Simulation summary

Calculations on HfMo5 (space group P4/mmm) with r²SCAN yield a phonon contribution to the basal-plane electrical resistivity at 300 K of 5.757 micro-ohm cm, a 300 K lattice-scattering resistivity along c of 8.576 micro-ohm cm, an e-ph coupling constant of 0.238 and an electron mean free path at 300 K of 16.28 nm.

With r²SCAN, we obtain for CaHfNbIr2 (space group I-4m2) a phonon contribution to the basal-plane electrical resistivity at 300 K of 25.18 micro-ohm cm, a 300 K lattice-scattering resistivity along c of 24.27 micro-ohm cm, an e-ph coupling constant of 0.241 and an electron mean free path at 300 K of 8.262 nm.

Calculations on tetragonal LaLuH4 (space group P4/mmm, No. 123) ((1+1) SL) with GGA-PBEsol yield a phonon contribution to the basal-plane electrical resistivity at 300 K of 18.43 micro-ohm cm, a 300 K lattice-scattering resistivity along c of 18.85 micro-ohm cm, an e-ph coupling constant of 0.261 and an electron mean free path at 300 K of 10.36 nm.

With r²SCAN, we obtain for hexagonal hafnium diboride a phonon contribution to the basal-plane electrical resistivity at 300 K of 4.690 micro-ohm cm, a 300 K lattice-scattering resistivity along c of 5.696 micro-ohm cm, an e-ph coupling constant of 0.134 and an electron mean free path at 300 K of 45.77 nm. Experiment gives it a resistivity of 11 μΩ cm and a resistivity of 10 μΩ cm.

With r²SCAN, we obtain for hexagonal HfTiP (space group P-62m, No. 189) a phonon contribution to the basal-plane electrical resistivity at 300 K of 95.03 micro-ohm cm, a 300 K lattice-scattering resistivity along c of 133.4 micro-ohm cm, an e-ph coupling constant of 0.475 and an electron mean free path at 300 K of 2.733 nm.

With r²SCAN, we obtain for tetragonal YScCu (space group I4mm, No. 107) a phonon contribution to the basal-plane electrical resistivity at 300 K of 97.02 micro-ohm cm, an e-ph coupling constant of 0.664 and an electron mean free path at 300 K of 1.819 nm.

Calculations on tetragonal Al2WMo (space group P4mm, No. 99) with r²SCAN yield a phonon contribution to the basal-plane electrical resistivity at 300 K of 11.32 micro-ohm cm, a 300 K lattice-scattering resistivity along c of 27.85 micro-ohm cm, an e-ph coupling constant of 0.281 and an electron mean free path at 300 K of 10.38 nm.

With GGA-PBEsol, we obtain for tetragonal Pt5InP (space group P4/mmm, No. 123) (constrained to the Pt5AlP lattice) a phonon contribution to the basal-plane electrical resistivity at 300 K of 15.32 micro-ohm cm, a 300 K lattice-scattering resistivity along c of 10.25 micro-ohm cm, an e-ph coupling constant of 0.133 and an electron mean free path at 300 K of 29.34 nm.

Calculations on tetragonal Mo4CuGa (space group I422, No. 97) (constrained to the Ta4CuGa lattice) with r²SCAN yield a phonon contribution to the basal-plane electrical resistivity at 300 K of 153.1 micro-ohm cm, a 300 K lattice-scattering resistivity along c of 88.92 micro-ohm cm, an e-ph coupling constant of 0.730 and an electron mean free path at 300 K of 1.960 nm.

Calculations on tetragonal VMo (space group P4/mmm, No. 123) ((3+3) SL) with r²SCAN yield a phonon contribution to the basal-plane electrical resistivity at 300 K of 9.225 micro-ohm cm, a 300 K lattice-scattering resistivity along c of 16.83 micro-ohm cm, an e-ph coupling constant of 0.478 and an electron mean free path at 300 K of 7.585 nm.

Calculations on tetragonal CuSiP2 (space group P-4m2, No. 115) with r²SCAN yield a phonon contribution to the basal-plane electrical resistivity at 300 K of 21.25 micro-ohm cm, a 300 K lattice-scattering resistivity along c of 48.92 micro-ohm cm, an e-ph coupling constant of 0.323 and an electron mean free path at 300 K of 8.315 nm.

Calculations on hexagonal Mg3PdGa2Al3 (space group P-62m, No. 189) with r²SCAN yield a phonon contribution to the basal-plane electrical resistivity at 300 K of 13.29 micro-ohm cm, a 300 K lattice-scattering resistivity along c of 10.31 micro-ohm cm, an e-ph coupling constant of 0.468 and an electron mean free path at 300 K of 9.737 nm.

With r²SCAN, we obtain for RuCoNiAl3 (space group P4mm) (+2% biaxial strain in the (001) plane, other dimensions held) a phonon contribution to the basal-plane electrical resistivity at 300 K of 9.715 micro-ohm cm, a 300 K lattice-scattering resistivity along c of 10.24 micro-ohm cm, an e-ph coupling constant of 0.151 and an electron mean free path at 300 K of 22.13 nm.

Calculations on tetragonal Pd3Ag (space group I4/mmm, No. 139) with GGA-PBEsol yield a phonon contribution to the basal-plane electrical resistivity at 300 K of 11.37 micro-ohm cm, a 300 K lattice-scattering resistivity along c of 20.71 micro-ohm cm, an e-ph coupling constant of 0.331 and an electron mean free path at 300 K of 11.66 nm.